First-principles data

crystal  system  method  remark  TS Ni···N distance (bond cleavage) [Å]  magnitude of the TS imaginary frequency with the slab atoms held fixed [cm⁻¹]  total net Bader charge of the adsorbed species in the TS geometry [e]  ZPE correction to the forward barrier [eV]
reaction Ni(tmeda)* → Ni* + tmeda* on Al-terminated Ni2Al3(10-11)  tmeda: tetramethylethylenediamine  rev-vdW-DF2  the surface itself rearranges  2.75  81  -1.72  -0.02